Calculated properties

SrSnF6 (No. 148), indium incorporated on the tin sublattice (InSn), 1/4 substitution by r2SCAN → substitution energy 4.22 eV
Nb3Si2 (No. 127), gold incorporated on the silicon sublattice (AuSi), 1/12 substitution by PET-OMat-S (machine-learned potential) → substitution energy 1.41 eV
zinc metagermanate (No. 62), silicon incorporated on the germanium sublattice (SiGe), 1/8 substitution by LDA (remark: doubtful: it includes the strain energy of another functional's geometry) → substitution energy -2.72 eV
pentatitanium trisilicide (No. 193), silver incorporated on the titanium sublattice (AgTi) (8-fold site), 1/30 substitution by r2SCAN → substitution energy 2.66 eV
Ge3Si2 (Imm2), Sn substituting for Si (site 2 of 4), 1 in 20 by r2SCAN → substitution energy 0.32 eV
Cd5Hg3Se2Te6 (Pmm2), Sb substituting for Te (site 2 of 4), 1 in 12 by PBEsol → substitution energy 1.29 eV
Sn2InSbSe5 (P21), Tl substituting for Sn (2-fold site), 1 in 8 by rVV10 → substitution energy 0.35 eV
Pd2InGa (P4/mmm), Cd substituting for In, 1 in 8 by HSE06 → substitution energy 0.01 eV
Ga2AlPAs2 (No. 8), selenium incorporated on the arsenic sublattice (SeAs), 1/10 substitution by MS1 (remark: doubtful: it includes the strain energy of another functional's geometry) → substitution energy 0.82 eV
Al4PAs2Sb (Amm2), N substituting for As, 1 in 12 by PBEsol → substitution energy -0.17 eV
chalcopyrite copper indium ditelluride, antimony incorporated on the indium sublattice (SbIn), 1/8 substitution by HSE06 → substitution energy 1.90 eV
Li2Ba2SbBi (No. 187), selenium incorporated on the bismuth sublattice (SeBi), 1/4 substitution by HSE06 → substitution energy -0.79 eV